crystal, space group, functional, result
ScPtZn3, Pm-3m, r²SCAN, mean Sc Bader volume 11.2 Å3; mean Pt Bader volume 22.7 Å3; mean Zn Bader volume 15.4 Å3
Ba5H4S2, R-3m, r2SCAN+rVV10, product of resistivity and electron mean free path along the least favourable axis 293 ×10⁻¹⁶ Ω m²; current spin polarisation P 100 %
SrCo3O(PO4)3, P2_1/m, r2SCAN+U, P–O nearest-neighbor distance 1.52 Å; Co–O nearest-neighbor distance 1.85 Å; Sr–O nearest-neighbor distance 2.50 Å
In3UBr7, P1, r2SCAN+U, valence band edge splitting ΔE_v between spin channels 0.13 eV; opposite-spin conduction band edge above the CBM 1.08 eV